Calculated properties

When KCuMgS2 in I-4m2 is calculated with r2SCAN, the calculated least direct gap is 2.11 eV.
We ran PBE on ε-Ti2N and found that its density is 4.90 g/cm³, its energy above competing phases is -87 meV/atom, its cohesive energy is 6.60 eV/atom and its states at Fermi level is 0.49 per eV per atom. When Ti2N (P42/mnm) is measured, the density is 4.91 g/cm³ (X-ray density).